First-principles data

With DFT-HSE06, we obtain for a missing silicon atom in zircon-type HfSiO<sub>4</sub> (charge -1, spin 1/2, about C1 symmetry, nucleus: O with 2 Hf at 1.95 to 1.96 Å, 2.49 Å from the atom with the most spin) an a<sub>iso</sub>(¹⁷O) of -19.0 MHz, a ¹⁷O dipolar hyperfine coupling T (A∥ = a<sub>iso</sub> + 2T) of -5.79 MHz, a site spin magnetisation (Voronoi-cell integration) of 0.032 electrons, a site-projected net spin of s character (PAW sphere) of 0.002 electrons and a l = 1 component of the spin population in the atom's PAW sphere of 0.028 electrons.
With PBEsol on HSE06 geometries, we obtain for a nickel atom occupying a hafnium lattice site in monoclinic HfO<sub>2</sub> (charge 0, spin 1, about C1 symmetry, nucleus: O with 1 Ni at 2.18 Å and 2 Hf at 2.21 to 2.25 Å, 2.18 Å from the atom with the most spin) (remark: the ground state is unsure; not a gapped ground state in this method) an a<sub>iso</sub>(¹⁷O) of -36.5 MHz, a ¹⁷O dipolar hyperfine coupling T (A∥ = a<sub>iso</sub> + 2T) of -38.3 MHz, a ¹⁷O C<sub>Q</sub> of -7.94 MHz and a site spin magnetisation (Voronoi-cell integration) of 0.718 electrons.
With DD-PBE0 on HSE06 geometries, we obtain for a missing oxygen atom in periclase (MgO) (charge +1, spin 1/2, about Oh symmetry, nucleus: O with 6 Mg at 2.10 to 2.11 Å, 3.57 Å from the atom with the most spin, mean of 24 alike) an a<sub>iso</sub>(¹⁷O) of -0.66 MHz, a ¹⁷O dipolar hyperfine coupling T (A∥ = a<sub>iso</sub> + 2T) of -0.10 MHz, a ¹⁷O C<sub>Q</sub> of -0.04 MHz and a site spin magnetisation (Voronoi-cell integration) of 0.000 electrons.
Calculations on a complex of antisite zinc on the gallium sublattice and antisite zinc on the gallium sublattice in ZnGaInO<sub>4</sub> in P2/m (Ga and Zn ordered in rows, charge 0, spin 1, about C2h symmetry, nucleus: O with 3 Zn at 2.01 to 2.04 Å, with the most spin, mean of 2 alike) with r²SCAN on HSE06 geometries (remark: in a test radical the isotropic part was over 25% off the all-electron value) yield an a<sub>iso</sub>(¹⁷O) of -42.5 MHz and a ¹⁷O dipolar hyperfine coupling T (A∥ = a<sub>iso</sub> + 2T) of -46.2 MHz.
With DD-PBE0 on HSE06 geometries, we obtain for an oxygen self-interstitial in alpha-Al<sub>2</sub>O<sub>3</sub> in R-3c (charge +2, spin 1, about C1 symmetry, nucleus: O with 1 O at 1.33 Å and 1 Al at 1.87 Å, part of the defect and with the most spin) (remark: a lower, rearranged state exists; the ground state is unsure) an a<sub>iso</sub>(¹⁷O) of -65.4 MHz, a ¹⁷O dipolar hyperfine coupling T (A∥ = a<sub>iso</sub> + 2T) of -40.8 MHz, a ¹⁷O C<sub>Q</sub> of -12.2 MHz and a site spin magnetisation (Voronoi-cell integration) of 0.707 electrons.
With PBEsol on HSE06 geometries, we obtain for C on Si's site next to F on O's site in α-quartz SiO2 in P3221 (charge 0, spin 1/2, about C1 symmetry, nucleus: O with 1 C at 1.36 Å and 1 Si at 1.64 Å, 1.36 Å from the atom with the most spin) an a<sub>iso</sub>(¹⁷O) of -10.7 MHz, a ¹⁷O dipolar hyperfine coupling T (A∥ = a<sub>iso</sub> + 2T) of -16.8 MHz, a ¹⁷O C<sub>Q</sub> of -8.78 MHz and a site spin magnetisation (Voronoi-cell integration) of 0.096 electrons.
With PBEsol on HSE06 geometries, we obtain for a complex of an oxygen atom occupying an arsenic lattice site and a missing gallium atom in cubic GaAs (charge 0, spin 1, about Cs symmetry, nucleus: O with 3 Ga at 2.00 Å, part of the defect, 4.43 Å from the atom with the most spin) an a<sub>iso</sub>(¹⁷O) of -0.42 MHz, a ¹⁷O dipolar hyperfine coupling T (A∥ = a<sub>iso</sub> + 2T) of 0.24 MHz, a ¹⁷O C<sub>Q</sub> of 7.18 MHz and a site spin magnetisation (Voronoi-cell integration) of 0.006 electrons.
Calculations on a complex of a titanium atom occupying an indium lattice site and a missing indium atom in c-In<sub>2</sub>O<sub>3</sub> (charge -1, spin 1/2, on the In site with 6 O at a mean 2.18 Å and the In site with 6 O at a mean 2.19 Å, about C1 symmetry, nucleus: O with 3 In at 2.11 to 2.12 Å, 3.04 Å from the atom with the most spin) with PBEsol on HSE06 geometries (remark: this charge is never the stable one) yield an a<sub>iso</sub>(¹⁷O) of -10.5 MHz, a ¹⁷O dipolar hyperfine coupling T (A∥ = a<sub>iso</sub> + 2T) of -18.9 MHz, a ¹⁷O C<sub>Q</sub> of 1.67 MHz and a site spin magnetisation (Voronoi-cell integration) of 0.127 electrons.
With DD-PBE0 on HSE06 geometries, we obtain for a complex of a missing oxygen atom and a hydrogen interstitial defect in A-type La<sub>2</sub>O<sub>3</sub> (charge -2, spin 3/2, on the O site with 4 La at a mean 2.39 Å, about C3v symmetry, nucleus: O with 4 La at 2.34 to 2.44 Å, 4.62 Å from the atom with the most spin, mean of 3 alike) (remark: the ground state is unsure) an a<sub>iso</sub>(¹⁷O) of -0.55 MHz, a ¹⁷O dipolar hyperfine coupling T (A∥ = a<sub>iso</sub> + 2T) of -0.59 MHz, a ¹⁷O C<sub>Q</sub> of -0.63 MHz and a site spin magnetisation (Voronoi-cell integration) of 0.030 electrons.
With DD-PBE0 on HSE06 geometries, we obtain for an iron atom occupying a zirconium lattice site in monoclinic ZrO<sub>2</sub> in P2<sub>1</sub>/c (charge +2, spin 3, about C1 symmetry, nucleus: O with 1 Fe at 2.06 Å and 3 Zr at 2.12 to 2.24 Å, 2.06 Å from the atom with the most spin) an a<sub>iso</sub>(¹⁷O) of -11.3 MHz, a ¹⁷O dipolar hyperfine coupling T (A∥ = a<sub>iso</sub> + 2T) of -2.86 MHz, a ¹⁷O C<sub>Q</sub> of -1.90 MHz and a site spin magnetisation (Voronoi-cell integration) of 0.121 electrons.
Calculations on a vacancy of Ga in beta-Ga2O3 in C2/m (charge +1, spin 1, on the Ga site with 4 O at a mean 1.84 Å, about C1 symmetry, nucleus: O with 1 O at 1.31 Å and 1 Ga at 1.99 Å, 5.6 Å from the atom with the most spin) with PBEsol on HSE06 geometries (remark: a lower, rearranged state exists; the state is in doubt) yield an a<sub>iso</sub>(¹⁷O) of -9.67 MHz, a ¹⁷O dipolar hyperfine coupling T (A∥ = a<sub>iso</sub> + 2T) of -32.9 MHz, a ¹⁷O C<sub>Q</sub> of -12.8 MHz and a site spin magnetisation (Voronoi-cell integration) of 0.389 electrons.
With DFT-HSE06, we obtain for an iron atom occupying a tin lattice site in rutile SnO<sub>2</sub> in P4<sub>2</sub>/mnm (charge -1, spin 5/2, about D2h symmetry, nucleus: O with 2 Sn at 2.04 Å and 1 Fe at 2.05 Å, 2.05 Å from the atom with the most spin, mean of 2 alike) an a<sub>iso</sub>(¹⁷O) of -13.9 MHz, a ¹⁷O dipolar hyperfine coupling T (A∥ = a<sub>iso</sub> + 2T) of -2.12 MHz, a ¹⁷O C<sub>Q</sub> of 6.12 MHz, a quadrupolar asymmetry parameter η<sub>Q</sub> of 0.29, a site spin magnetisation (Voronoi-cell integration) of 0.084 electrons and a site-projected net spin of s character (PAW sphere) of 0.008 electrons.
Calculations on an aluminum atom occupying a silicon lattice site in Si<sub>2</sub>N<sub>2</sub>O in Cmc2<sub>1</sub> (charge +1, spin 1, about C1 symmetry, nucleus: O with 2 Si at 1.61 to 1.64 Å, 2.71 Å from the atom with the most spin) with r²SCAN on HSE06 geometries (remark: in a test radical the isotropic part was over 25% off the all-electron value) yield an a<sub>iso</sub>(¹⁷O) of -2.44 MHz and a ¹⁷O dipolar hyperfine coupling T (A∥ = a<sub>iso</sub> + 2T) of -3.22 MHz.
Calculations on a complex of a copper atom occupying a zinc lattice site and a nitrogen atom occupying an oxygen lattice site in zincite (ZnO) (charge 0, spin 1, about C1 symmetry, nucleus: O with 3 Zn at 1.97 to 1.98 Å and 1 Cu at 1.98 Å, 1.98 Å from the atom with the most spin) with PBEsol on HSE06 geometries yield an a<sub>iso</sub>(¹⁷O) of -12.5 MHz, a ¹⁷O dipolar hyperfine coupling T (A∥ = a<sub>iso</sub> + 2T) of -7.57 MHz, a ¹⁷O C<sub>Q</sub> of -1.11 MHz and a site spin magnetisation (Voronoi-cell integration) of 0.116 electrons.
Calculations on a titanium atom occupying a hafnium lattice site in ordered Hf<sub>0.5</sub>Zr<sub>0.5</sub>O<sub>2</sub> in Pc (polar orthorhombic phase, Hf and Zr in alternate (001) planes, charge +2, spin 1, about C1 symmetry, nucleus: O with 1 Ti at 2.08 Å, 1 Hf at 2.14 Å, 1 O at 2.24 Å and 1 Zr at 2.34 Å, 2.59 Å from the atom with the most spin) with PBEsol on HSE06 geometries (remark: a lower, rearranged state exists) yield an a<sub>iso</sub>(¹⁷O) of -21.7 MHz, a ¹⁷O dipolar hyperfine coupling T (A∥ = a<sub>iso</sub> + 2T) of -31.3 MHz, a ¹⁷O C<sub>Q</sub> of -5.15 MHz and a site spin magnetisation (Voronoi-cell integration) of 0.488 electrons.